| Compound | Symmetry | System | Functional | Remark | Result |
|---|---|---|---|---|---|
| HfN | Fm-3m | free-standing 0.39 nm thick (111) film, 3 atomic layers, both faces Hf-terminated, 300 K, current along [10-1] | RPBE on rescaled r²SCAN geometries | not checked against measurements | ballistic conductance normalised to width 5.48 G₀/nm; Sharvin conductance per unit cross section GSh/A 1.08 ×10¹⁵ S/m²; conductance per unit cross section relative to bulk in the ballistic limit 0.952; conductivity normalised by its bulk value at the same constant τ 0.475; majority-spin fraction of the ballistic conductance 24 % |
| monoclinic P21/c HfO₂ (001) film sandwiched between short-circuited Rh(110) electrodes | - | 8 cation planes, clamped to the polar-phase lattice, diad axis a along the polar phase's long axis, fcc rhodium electrodes lattice-matched to the film, ideally abrupt, monodomain | LDA on r²SCAN+rVV10 geometries | not checked against measurements | through-thickness electric field in the film (absolute value) 0.0 MV/cm |
| gas-phase silylation Ta((CH₃)₃CN)(N(CH₃)₂)3 + SiHCl₃ → Ta((CH₃)₃CN)(N(CH₃)₂)2(SiCl₃) + HN(CH₃)₂ | - | - | ωB97M-V//ωB97X-D3(BJ) | not checked against measurements | ΔH of reaction at 298 K 45.8 kJ/mol; Gibbs free energy change for the reaction at 100 °C and 1 bar 38.6 kJ/mol; Gibbs free energy change for the reaction at 200 °C and 1 bar 37.7 kJ/mol; Gibbs free energy change for the reaction at 300 °C and 1 bar 37.1 kJ/mol; Gibbs free energy change for the reaction at 400 °C and 1 bar 36.7 kJ/mol |
| adsorbate-free Al (111) facet | - | Cl atom (bonded to Al of the surface) of the adsorbed product of the step TiCl4 → TiCl3* + Cl*, adsorbed at a surface density of 0.91 × 10¹⁴ per cm² | PBEsol ΔSCF on r²SCAN+rVV10 geometries | its lab check passed, but had no case like this; the product may have lower forms | Cl 2p3/2 core-level binding energy (CLBE, Fermi-level reference, aligned to one measured peak) 198.19 eV |
| the product complex of the gas-phase ligand exchange Ir(acac)(cod) + BCl3 → Ir(cod)Cl + BCl2OC(CH3)(CHC(CH3)(O)) | - | singlet; acac: acetylacetonate, cod: 1,5-cyclooctadiene | r²SCAN-D4//ωB97X-D3(BJ) | not checked against measurements | ΔH_298 with respect to the isolated reactants -131.8 kJ/mol |
| amorphous InZnO_x (In/Zn = 5/1) | - | In atom (neighbours O at 2.04, 2.11, 2.23 and 2.25 Å; H at 1.89 Å; nearest metal In at 3.08 Å; 1.89 Å from the defect) at interstitial H (charge -1; as H on metal; nearest metals In at 1.9 Å, In at 2.0 Å, In at 2.9 Å, Zn at 3.1 Å and Zn at 3.4 Å) | LAK on r²SCAN geometries | such values missed their lab check, which had only other elements; a learned potential made the glass; usually not the lowest form at this charge | ¹¹⁵In nuclear quadrupole coupling constant (C_Q) 280 MHz; EFG tensor asymmetry 0.55 |
| elementary step Rh(CH₂CHCH₂)(CO)₂* + H* ⟶ Rh(CO)₂* + CH₃CHCH₂* on H-precovered Rh(211) at 11.2 H per nm² | - | simulation cell of 1.07 nm² in the surface plane | rev-vdW-DF2 | this method missed its lab check on clean surfaces' barriers; the layer rearranges into a higher form than its reference, and a lower one may exist; the barrier may be too low, as DFT didn't follow the whole path; DFT didn't follow the whole path | activation barrier from reactants adsorbed at infinite separation 0.87 eV |
| 6-atom titanium cluster supported on β-Si₃N₄(10-10) bearing 4.5 NH₂ and 4.5 NH per square nanometre | - | lowest-energy structure found, unreacted with the surface | rev-vdW-DF2 | the same calculation in r2SCAN+rVV10 missed its lab check; may include a change of the surface itself; rests on an intact structure that is metastable against reacting with the surface | energy gain per atom on clustering of isolated adatoms (positive if clustering is favourable) 1.89 eV; reaction energy for cluster(N) → cluster(N−1) + isolated adatom, all adsorbed 2.19 eV; energy per atom relative to the bulk metal 1.84 eV; binding energy per atom relative to free atoms (positive = bound) 3.55 eV; fragmentation energy into adsorbed clusters of 4 and 2 atoms 2.80 eV; fragmentation energy into adsorbed clusters of 3 and 3 atoms 2.34 eV |
| bixbyite In2O3 | Ia-3 | Mg on In's site next to Mg on In's site, charge -1, spin 1/2, on the In site with 6 O at a mean 2.18 Å and the In site with 6 O at a mean 2.19 Å, about C1 symmetry, nucleus: In with 6 O at 2.12 to 2.27 Å, 2.27 Å from the atom with the most spin | r²SCAN on HSE06 geometries | this charge is never the stable one | CQ(¹¹⁵In) 154 MHz; ∫(ρ↑ − ρ↓) dV over the atom's Voronoi cell -0.006 electrons |
| HCOOH(ads) → COOH(ads) + H(ads) on Mo(110) at a N(CH₃)₂ precoverage of 2.7 nm⁻² | - | simulation cell of 1.12 nm² in the surface plane | harmonic transition-state theory on RPBE//rev-vdW-DF2 | - | log10 of the forward rate coefficient in s⁻¹ at 200 °C 12.3; log10 of the forward rate coefficient in s⁻¹ at 300 °C 12.5; log10 of the forward rate coefficient in s⁻¹ at 400 °C 12.7; base-10 logarithm of the per-site reverse rate constant in s⁻¹ at 300 °C and unit coverages 3.4 |
| CuAu | P4/mmm | (110) surface, L10 structure, 17.1 Å slab, with a stepped cut in a cell of 2.84 × 7.18 Å, for the Cu atom 2.42 Å below the outermost atom | r2SCAN | - | Bader effective charge Q 0.36 e; d_min(Cu-Cu) 2.418 angstrom |
| cobalt aluminide | Pm-3m | V_Al–Ar complex, Ar surrounded by 8 Co and 6 Al, including the cost of creating the vacancy, relative to gas-phase Ar and pure elemental Al | RPBE on rescaled r²SCAN geometries | not checked against measurements; run without spin, though r2SCAN would give the crystal moments | E_sol (no ZPE) 9.60 eV; dissolution energy with r2SCAN zero-point correction 9.63 eV |